First-principles data

When cobalt replacing gallium (CoGa) in alpha-GaN (charge -1, spin 3/2, about C3v symmetry, nucleus: Ga with 4 N at 1.95 to 1.97 Å, 5.17 Å from the atom with the most spin) is calculated with hybrid DFT (HSE06) (remark: the isotropic part lacks core polarization), the principal value of A(⁶⁹Ga) closest to zero is -0.60 MHz, the gallium-69 hyperfine parameter along the principal axis of second-strongest coupling is -1.03 MHz and the principal value of A(⁶⁹Ga) with the greatest magnitude is -1.03 MHz.